rock-salt SnAs (space group Fm-3m) (compare: structure) was studied in LDA against the same structure, where its LDA energy relative to the lower-energy structure reported for its trial equals -57 meV/atom.
Ba2Pd2Sn (space group C2/c) (compare: structure) was studied in LDA against the same structure, where its LDA energy relative to the lower-energy structure reported for its trial equals 24 meV/atom.